ordered Y5Ge1.5Si1.5 (No. 189); r2SCAN, intrinsic part, bands filled at 300 K; r²SCAN intrinsic SHC for a spin current polarized along its flow direction: 25 ħ/e S/cm; intrinsic spin Hall conductivity calculated with r²SCAN: -93 ħ/e S/cm
In2Ba4Te2Se5 (No. 44), temperature: 600, bands: hse06, carriers: electrons, doping: 19; derived from AMSET without the carriers' screening of phonons (r2SCAN's bands fitted to HSE06's, with spin-orbit coupling), and from the phonons' Boltzmann equation (r2SCAN); peak n-type ZT at 600 K with the lattice thermal conductivity scaled from 300 K: 0.243
Zr5GaSb3 (P63/mcm); the Boltzmann equation for a metal (on r2SCAN's electron-phonon coupling, with PBEsol's spin-orbit correction); electron mean free path λ at 300 K (r2SCAN, with any SOC correction): 7.7 nm; resistivity due to phonon scattering at 300 K, calculated with the r2SCAN functional and any correction for spin-orbit interaction: 61.11 μΩ·cm; r2SCAN resistivity of a square wire of width 8 nm at 300 K, including any spin-orbit correction: 89.3 μΩ·cm; Drude relaxation time at 300 K: 19.4 fs; resistivity along the most resistive direction divided by that along the least resistive (r²SCAN, any spin-orbit correction included): 1.22; phonon-limited resistivity at 300 K along the most conductive direction (r2SCAN, with any spin-orbit correction): 53.69 μΩ·cm
InPd2Y (11-20) (No. 194); r2SCAN; γ_surf: 1.2 J/m2
La2ReO5 (I4/m); r2SCAN+rVV10; atomic volume: 15 Å³ per atom
RuMn3 (No. 63); r2SCAN; maximum magnetic moment on an individual atom: 3.65 μB; saturation magnetic polarisation Js: 0.82 T; magnitude of the spin polarisation P at the Fermi energy: 20 %; min(E_non-FM) − EFM: -375 meV per magnetic atom
Al7BN8 (023) (No. 8); r2SCAN; γ_surf: 2.2 J/m2
Sc5SbSe5 (No. 8), spin-orbit: if heavy; Ziman's formula (on r2SCAN's electron-phonon coupling, with PBEsol's spin-orbit correction); relative increase in electron-phonon resistivity with temperature at 300 K in r²SCAN (spin-orbit correction included, if any): 0.369 % per K
CrB-type YGe (Cmcm), (010) surface; r2SCAN+rVV10; γ_surf: 1.2 J/m2
V2SnO7 (No. 205); HSE06; atomic volume: 17 Å³ per atom
NiAs2O4 (No. 135); r2SCAN+DMFT at 600 K with no U on the anions, paramagnetic, at long wavelengths; long-wavelength refractive index from DMFT: 2.049
Al5Hf4 (001) (No. 139); r2SCAN; work function φ: 3.9 eV
CdZnGe2P4 (I-4); HSE06; computed Eg: 1.9 eV
HfSe2S (P-1); r2SCAN+rVV10; mass density: 6.86 g/cc; E_hull (compound itself excluded from the hull): -6 meV/atom; energy of cohesion: 5.06 eV per atom
Sn2Cu2Y (113) (No. 129); r2SCAN; work function φ: 4.3 eV
InMg2AsN4 (No. 31); Boltzmann equation in r2SCAN; relative coherence contribution to the lattice thermal conductivity at 300 K (BTE, r2SCAN): 0.41 %; lattice thermal conductivity anisotropy κ_max/κ_min at 300 K (r2SCAN): 1.32; κ_lat along the lowest-conductivity axis (T = 300 K, r²SCAN): 30.63 W/mK; r2SCAN average phonon linewidth-to-frequency ratio at 300 K: 0.5 %; lattice thermal conductivity (κxx + κyy + κzz)/3 at 300 K (r2SCAN, BTE): 37.00 W/mK
FeNbGe (No. 189); r2SCAN; magnetic moment: 0.0 Bohr magnetons per atom
imiterite HgAg2S2 (021); r2SCAN+rVV10; γ_surf: 0.5 J/m2
Ag5Mg (No. 189); r2SCAN; rigidity modulus: 29 GPa; E-modulus: 79 GPa
AgInSe2O8 (No. 12); r2SCAN; computed Eg: 1.5 eV
Al2Te4O11 (No. 1); HSE06; electronic contribution to the dielectric constant: 2.83; frequency of the lowest Γ-point optical mode: 31 1/cm; maximum phonon frequency ω_max at Γ (with NAC): 947 1/cm
Pd3Rb2S4 (No. 70); r2SCAN+rVV10; atomic volume: 24 Å³ per atom
Sr2RhGe (R3m); optB86b-vdW; magnetic moment: 0.0 Bohr magnetons per atom
Ti5In2C3 (R-3m); r2SCAN; mass density: 5.98 g/cc; E_hull (compound itself excluded from the hull): 0 meV/atom; energy of cohesion: 5.95 eV per atom; D(EF): 0.28 per eV per atom